{"compound": "Cu1 Lu1 Pb1 S1 Se2", "space_group": "Pnma, no. 62", "method": "HSE06", "calculated Eg^dir [eV]": 2.24, "calculated Eg^SOC [eV]": 1.67, "density [g/cc]": 7.54, "signed distance to the hull of all other phases (positive above) [meV atom⁻¹]": 23}
{"compound": "ordered MgSe0.5S0.5", "space_group": "P-4m2, no. 115", "method": "HSE06", "calculated Eg^dir [eV]": 3.86}
{"compound": "NaYSnS4", "space_group": "P2/c", "method": "HSEsol", "calculated Eg^dir [eV]": 2.68, "calculated Eg^SOC [eV]": 2.53, "density [g/cc]": 3.47, "signed distance to the hull of all other phases (positive above) [meV atom⁻¹]": 42}
{"compound": "Na1 O6 Sc1 Ti2", "space_group": "R-3, no. 148", "method": "r²SCAN", "calculated Eg^dir [eV]": 4.10}
{"compound": "Rb2 Te2", "space_group": "Pbam, no. 55", "method": "HSE06", "calculated Eg^dir [eV]": 1.26, "calculated Eg^SOC [eV]": 1.12}
{"compound": "Bi1 Cs1 Sn1", "space_group": "Imm2, no. 44", "method": "HSE06", "calculated Eg^dir [eV]": 1.16, "calculated Eg^SOC [eV]": 1.04}
{"compound": "Th2S3-type Ti2O3", "space_group": "Pnma, no. 62", "method": "r2SCAN+U", "calculated Eg^dir [eV]": 0.87}
{"compound": "O6 Se2 Te1", "space_group": "Pa-3, no. 205", "method": "HSE06", "calculated Eg^dir [eV]": 3.38}
{"compound": "CaGa2O4", "space_group": "P21/m", "method": "HSE06", "calculated Eg^dir [eV]": 5.21, "calculated Eg^SOC [eV]": 5.08}
{"compound": "Sr2AgCd2V3O12", "space_group": "I41/acd", "method": "HSE06", "calculated Eg^dir [eV]": 4.01}
{"compound": "SrIn2SbAs", "space_group": "P-3m1", "method": "HSE06+D3", "calculated Eg^dir [eV]": 0.14, "density [g/cc]": 5.78}
{"compound": "LiV2O2F", "space_group": "P-3m1", "method": "r2SCAN+U", "calculated Eg^dir [eV]": 1.39}